## PSeTi (0 0 1) [Immm], 12.0 Å thin film
DFT-HSE06 results
DOS within ~0.2 eV of E_F: 0.276 states/eV per atom

## Hf2N3NbZr [R3m]
OFR2 results
DOS within ~0.2 eV of E_F: 0.479 states/eV per atom

## ThOsSi3 [I4mm], (100) surface, 8.4 Å film
DFT-r2SCAN results
DOS within ~0.2 eV of E_F: 0.493 states/eV per atom

## RuPt [P4/mmm], (110) surface, 11.4 Å film
vdW-DF-cx results
DOS within ~0.2 eV of E_F: 1.466 states/eV per atom

## FeMoTi2 (1 1 0) [P4/mmm], 4.3 Å thin film
HISS results
DOS within ~0.2 eV of E_F: 0.957 states/eV per atom

## CoCuSn2 (11-20) [P-6m2], 4.0 Å thin film
DFT-HSE06 results
DOS within ~0.2 eV of E_F: 0.308 states/eV per atom

## BaZn2Sb2 [P4/nmm]
DFT-r2SCAN results
remark: doubtful
DOS within ~0.2 eV of E_F: 0.321 states/eV per atom

## SrMg4Ag2 [P42/mnm], (001) surface, 9.1 Å film
SCAN+rVV10 results
DOS within ~0.2 eV of E_F: 0.331 states/eV per atom

## AuCZr2 (0 0 1) [Cmcm], 7.0 Å thin film
DFT-PBEsol results
DOS within ~0.2 eV of E_F: 0.890 states/eV per atom

## Al2Au2Y (1 0 0) [I4/mmm], 4.1 Å thin film
TM results
DOS within ~0.2 eV of E_F: 1.128 states/eV per atom

## Al4AuPd, film, in (101) orientation,, parent-cubic {111} orientation, thickness of about 14 Å, with replacement of the outermost aluminum by indium
DFT-PBEsol results
DOS within ~0.2 eV of E_F: 0.383 states/eV per atom

## Co2MgNb, film, in (110) orientation,, thickness t ≈ 11 Å
HSEsol results
DOS within ~0.2 eV of E_F: 0.438 states/eV per atom
spin polarization P close to the Fermi level: 4.00 %
largest local spin magnetic moment μ_spin: 1.641 μ_B

## BaInPd (10-10) [P-62m], 13.4 Å thin film
DFT-PBEsol results
remark: doubtful
DOS within ~0.2 eV of E_F: 0.635 states/eV per atom

## CoPd2Sc4Zn (10-10) [R-3m], 6.6 Å thin film
DFT-r2SCAN results
DOS within ~0.2 eV of E_F: 0.774 states/eV per atom

## Co5Ir2 (11-20) [R-3m], 3.9 Å thin film
optB88-vdW results
DOS within ~0.2 eV of E_F: 1.679 states/eV per atom
spin polarization P close to the Fermi level: -44.16 %
largest local spin magnetic moment μ_spin: 1.861 μ_B

## NbAu2Zn3 [P4/mmm]
DFT-HSE06 results
DOS within ~0.2 eV of E_F: 0.346 states/eV per atom

## AlGa3P2Sb2 [P3m1]
DFT-PBEsol results
DOS within ~0.2 eV of E_F: 0.050 states/eV per atom
G_VRH: 35.01 GPa
Young's modulus (Voigt–Reuss–Hill average): 88.58 GPa
C11: 110.2 GPa
C12: 41.65 GPa
C13: 29.80 GPa

## AlCo2Si [P4/mmm]
SCAN+rVV10 results
DOS within ~0.2 eV of E_F: 0.407 states/eV per atom
⟨v_F⟩: 4.094 10⁵ m/s

## Ca2LaMg3 [P4/mmm]
HSE12s results
DOS within ~0.2 eV of E_F: 0.835 states/eV per atom

## Co8Cu [I4/mmm]
DFT-HSE06 results
DOS within ~0.2 eV of E_F: 0.353 states/eV per atom
spin polarization P close to the Fermi level: -43.63 %
largest local spin magnetic moment μ_spin: 2.005 μ_B

## NbRh8 [I4/mmm], (110) surface, 11.4 Å film
DFT (LDA) results
DOS within ~0.2 eV of E_F: 1.382 states/eV per atom

## Rh8Ti, film, in (110) orientation,, parent-cubic {100} orientation, thickness of about 11 Å, with replacement of the outermost rhodium by ruthenium
vdW-DF2 results
DOS within ~0.2 eV of E_F: 1.374 states/eV per atom

## Y3Pd3Ag2 [P63/mcm], (10-11) surface, 11.0 Å film
BEEF-vdW results
DOS within ~0.2 eV of E_F: 0.623 states/eV per atom

## AgAl6 [R-3m]
DFT (LDA) results
DOS within ~0.2 eV of E_F: 0.370 states/eV per atom

## MgAgCu [P4/nmm]
DFT-HSE06 results
DOS within ~0.2 eV of E_F: 0.256 states/eV per atom

## AlPt2 (1 0 0) [Pnma], 5.4 Å thin film
DFT-r2SCAN results
DOS within ~0.2 eV of E_F: 0.543 states/eV per atom

## FeRuTi6 (1 0 0) [I4/mmm], 8.5 Å thin film
DFT-PBEsol results
DOS within ~0.2 eV of E_F: 1.077 states/eV per atom

## Co2NiRu2Si10 (1 1 0) [C2/m], 9.1 Å thin film
rMS-RPBEl results
DOS within ~0.2 eV of E_F: 0.373 states/eV per atom

## MgLa2Co2 [Immm]
r2SCAN+rVV10 results
DOS within ~0.2 eV of E_F: 0.639 states/eV per atom

## Pd3RuSc4 (1 1 0) [P4/mmm], 6.8 Å thin film
DFT-r2SCAN results
DOS within ~0.2 eV of E_F: 0.722 states/eV per atom

## Fe4Ge [I4/m]
DFT-PBEsol results
DOS within ~0.2 eV of E_F: 0.741 states/eV per atom
spin polarization P close to the Fermi level: 14.87 %
G_VRH: 79.92 GPa
Young's modulus (Voigt–Reuss–Hill average): 211.7 GPa
C11: 301.6 GPa
C12: 128.9 GPa

## BaGa2GeIn (1 0 0) [C2], 4.8 Å thin film
HISS+SOC results
remark: doubtful
DOS within ~0.2 eV of E_F: 0.721 states/eV per atom